Calculated properties

Co28Al (I-43m, no. 217) by r2SCAN -> theoretical band-gap energy 0.00 eV
C15H11N5O (P-1) by HSE06 -> theoretical band-gap energy 2.84 eV